{"formula": "Nb6SnIr", "sg": "Pm-3", "xc": "PET-OMAD-S (machine-learned potential)", "atomic volume [Å³ per atom]": 17}
{"formula": "hexagonal Ca3BPO3", "sg": "P6_3/mmc", "xc": "r2SCAN+D4", "remark": "without LO-TO splitting", "highest optical phonon frequency at Γ [cm^-1]": 1313}
{"formula": "rhombohedral ZnBiAsSe", "sg": "R3m", "case": "keeping the ZnInAsSe lattice", "xc": "DFT (r2SCAN)", "mean nearest-neighbour distance [Å]": 2.497, "average nearest-neighbor distance at the 4-coordinate Bi site [Å]": 2.815}
{"formula": "monoclinic cesium rubidium cadmium fluoride Cs2RbCdF6", "sg": "C2/m", "xc": "DFT (r2SCAN)", "formation energy [eV/atom]": -2.5}
{"formula": "rutile SnO2", "sg": "P4_2/mnm", "case": "-1.2% uniaxial deformation along [100]", "xc": "DFT (r2SCAN)", "cell parameter along the c axis [Å]": 3.206, "ρ_calc [g cm⁻³]": 6.924, "mean nearest-neighbour distance [Å]": 2.055, "shortest Sn nearest-neighbour distance [Å]": 2.055, "first-shell Sn bond distance (max.) [Å]": 2.066, "average transverse strain [%]": 0.445, "measured": "unstrained SnO2 (cassiterite (rutile type), P42/mnm): density 6.8 g/cm³; unstrained SnO2 (rutile, P42/mnm): a = 4.737, c = 3.186 Å (low temperature)"}
{"formula": "CsRbH4N2", "sg": "Pm", "case": "+3% biaxial strain in the (001) plane, other dimensions held", "xc": "DFT (r2SCAN)", "calculated direct gap Eg,dir [eV]": 2.409}
{"formula": "monoclinic strontium indium iodide SrIn2I4", "sg": "C2/m", "xc": "LDA (VWN)", "calculated direct gap Eg,dir [eV]": 2.394}
{"formula": "α-MoCl3", "sg": "C2/m", "xc": "BEEF-vdW", "net spin moment [Bohr magnetons per atom]": 0.0}
{"formula": "Hf2Zr4Ni5Ru", "sg": "I4mm", "xc": "DFT (r2SCAN)", "formation energy [eV/atom]": -0.4}
{"formula": "monoclinic ordered Ga0.5In0.5As0.5P0.25Sb0.25", "sg": "P2", "xc": "DFT (r2SCAN)", "ρ_calc [g cm⁻³]": 5.288, "mean nearest-neighbour distance [Å]": 2.509, "cell parameter a [Å]": 5.930, "lattice parameter b [Å]": 5.989, "cell parameter along the c axis [Å]": 5.938, "interaxial angle β in the conventional cell [°]": 90.42}
{"formula": "CsKPbF6", "sg": "P3m1", "case": "-3% biaxial strain in the (0001) plane, other dimensions held", "xc": "OFR2", "calculated bandgap energy [eV]": 3.6}
{"formula": "tetragonal PdRh2Pt intermetallic", "sg": "I-4m2", "xc": "DFT (PBEsol)", "frequency of the lowest Γ-point optical mode (negative values denote imaginary frequencies) [cm^-1]": 143.2, "phonon contribution to the basal-plane electrical resistivity at room temperature [uOhm cm]": 7.787, "phonon contribution to the c-axis resistivity at room temperature [uOhm cm]": 13.90, "electron-phonon coupling constant λ": 0.348, "average distance an electron travels between collisions at room temperature [nm]": 6.058}
{"formula": "orthorhombic tantalum silicide TaSi", "sg": "Pnma", "case": "-1% uniaxial deformation along [001]", "xc": "SevenNet-0 (machine-learned potential)", "energy relative to the unstrained structure [meV per atom]": 0.859, "longitudinal stress in uniaxial tension (+) or compression (−) [GPa]": -1.831}
{"formula": "monoclinic ordered In0.5Ga0.5As0.25Sb0.25P0.5", "sg": "Pm", "xc": "MS2", "atomic volume [Å³ per atom]": 25}
{"formula": "hexagonal LaAuSn intermetallic", "sg": "P6_3mc", "case": "-1% equibiaxial strain in (0001)", "xc": "DFT (PBEsol)", "remark": "without LO-TO splitting", "highest optical phonon frequency at Γ [cm^-1]": 162}
{"formula": "RbSiH3", "sg": "P21/m", "xc": "PET-OMAD-S (machine-learned potential)", "bulk modulus K [GPa]": 11}
{"formula": "rhombohedral Te", "sg": "R-3", "case": "at a pressure of 1 GPa", "xc": "DFT (LDA)", "frequency of the lowest Γ-point optical mode (negative values denote imaginary frequencies) [cm^-1]": 66.45}
{"formula": "tetragonal WZnAl2 intermetallic", "sg": "I-4m2", "case": "-1% equibiaxial strain in (001)", "xc": "SOGGA", "average DOS within approximately ±0.2 eV of the Fermi level [states/eV per atom]": 0.142, "energy relative to the unstrained structure [meV per atom]": 3.643, "⟨σ∥⟩ (tension positive) [GPa]": -4.008}
{"formula": "hexagonal InSn intermetallic", "sg": "P-6m2", "xc": "MS2", "atomic volume [Å³ per atom]": 26}
{"formula": "rhombohedral BaSrPdZn intermetallic", "sg": "R3m", "case": "keeping the BaSrPdAl lattice", "xc": "hybrid DFT (HSE06)", "calculated bandgap energy [eV]": 0.0}
{"formula": "Ba2MgAlBO6", "sg": "R3m", "xc": "LMBJ", "reciprocal of the direction-averaged inverse hole effective mass [m_e]": 1.553}
{"formula": "NaCl-type RaSe", "xc": "hybrid DFT (HSE06)", "calculated bandgap energy [eV]": 3.1}
{"formula": "cubic barium titanium tin oxide Ba2TiSnO6", "sg": "Fm-3m", "xc": "mBEEF", "atomic volume [Å³ per atom]": 14}
{"formula": "ScAl2GaN4", "sg": "Pmm2", "xc": "optB86b-vdW", "calculated direct gap Eg,dir [eV]": 2.674}